Crystal & Space group & Case & Functional & Remark & Magnetic moment [μB/atom] \\
\hline
intermetallic TaNb$_{4}$Fe & C2/m & - & DFT-r2SCAN & - & 0.07 \\
Li2IrCl6 & R-3 & - & rev-vdW-DF2 & - & 0.10 \\
tantalum vanadium oxide Ta$_{2}$VO$_{6}$ & P4$_{2}$/mnm & - & DFT-PBEsol & not the ground state & 0.32 \\
sodium ruthenium bismuth oxide NaRuBi$_{2}$O$_{6}$ & P2$_{1}$/c & (001) surface plane, 12.0 Å thick layer & HISS & not the ground state & 0.30 \\